Computed values

Formula	System	Theory	Remark	Result
InGaZnO4 quenched into the amorphous state at 3 K ps⁻¹	Ga atom (bonded to 5 O; 3.41 Å from the defect) at an O vacancy holding one H (charge -1; as H on metal; the missing O was bonded to 1 In, 1 Ga and 1 Zn; nearest metals In at 1.7 Å, Ga at 1.8 Å, Zn at 2.1 Å, Zn at 2.8 Å and Ga at 3.1 Å)	DFT (r2SCAN)	such values missed their lab check; a learned potential made the glass; metals trap two of the electrons, and in HSE06 such forms are almost never as stable as charge +1	quadrupole interaction constant C_Q of the ⁷¹Ga nucleus -18.5 MHz; quadrupolar asymmetry parameter η_Q 0.35
amorphous Ga2O3	Ga atom (bonded to 4 O; 3.74 Å from the defect) at an O vacancy (charge 0; the missing O was bonded to 3 Ga; nearest metals Ga at 1.5 Å, Ga at 1.7 Å, Ga at 2.2 Å, Ga at 3.3 Å and Ga at 3.5 Å)	DFT (r2SCAN)	such values missed their lab check; a learned potential made the glass	quadrupole interaction constant C_Q of the ⁷¹Ga nucleus 24.0 MHz; quadrupolar asymmetry parameter η_Q 0.55
amorphous In-Ga-Zn oxide (In:Ga:Zn = 1:2:1)	Ga atom (bonded to 4 O; 3.52 Å from the defect) at an O vacancy (charge 0; the missing O was bonded to 2 Ga and 1 Zn; nearest metals Ga at 1.5 Å, Ga at 1.6 Å, Zn at 2.1 Å, Zn at 3.4 Å and Ga at 3.5 Å)	LAK on r2SCAN geometries	such values missed their lab check; a learned potential made the glass	quadrupole interaction constant C_Q of the ⁷¹Ga nucleus 20.3 MHz
amorphous In-Ga-Zn oxide (In:Ga:Zn = 1:4:1)	Ga atom (bonded to 5 O; 2.44 Å from the defect) at interstitial H (charge -1; as a hydroxyl; nearest metals Ga at 2.4 Å, Ga at 2.4 Å, Ga at 2.5 Å, In at 2.7 Å and In at 2.9 Å)	HSE06 on r2SCAN geometries	such values missed their lab check; a learned potential made the glass; metals trap two of the electrons, and in HSE06 such forms are almost never as stable as charge +1; includes a lasting rearrangement of the glass	quadrupole interaction constant C_Q of the ⁷¹Ga nucleus 23.3 MHz
non-crystalline In-Ga oxide of metal composition In:Ga = 3:1	Ga atom (bonded to 4 O; 3.18 Å from the defect) at interstitial H (charge -1; as H on metal; nearest metals In at 1.8 Å, In at 1.9 Å, Ga at 2.8 Å, Ga at 3.2 Å and In at 3.5 Å)	HSE06 on r2SCAN geometries	such values missed their lab check; a learned potential made the glass; usually not the lowest form at this charge	quadrupole interaction constant C_Q of the ⁷¹Ga nucleus -20.9 MHz
amorphous Ga-Zn oxide (Ga:Zn = 5:1)	Ga atom (bonded to 5 O; 2.57 Å from the defect) at interstitial H (charge +1; as a hydroxyl; nearest metals Zn at 2.4 Å, Ga at 2.6 Å, Ga at 2.6 Å, Zn at 2.8 Å and Zn at 2.8 Å)	HSE06 on r2SCAN geometries	such values missed their lab check; a learned potential made the glass	quadrupole interaction constant C_Q of the ⁷¹Ga nucleus 8.7 MHz
amorphous Ga-Zn oxide (Ga:Zn = 2:1)	Ga atom (bonded to 4 O; 3.62 Å from the defect) at an O vacancy holding two H (charge +2; as one H on metal and a hydroxyl; the missing O was bonded to 3 Ga; nearest metals Ga at 1.6 Å, Ga at 2.0 Å, Ga at 2.3 Å, Zn at 3.1 Å and Ga at 3.2 Å)	LAK on r2SCAN geometries	such values missed their lab check; a learned potential made the glass	quadrupole interaction constant C_Q of the ⁷¹Ga nucleus -10.2 MHz
amorphous In-Ga-Zn oxide (In:Ga:Zn = 2:2:1)	Ga atom (bonded to 4 O at 1.81 to 1.90 Å), defect-free, quenched sample 2	LAK on r2SCAN geometries	such values missed their lab check; a learned potential made the glass	quadrupole interaction constant C_Q of the ⁷¹Ga nucleus 21.1 MHz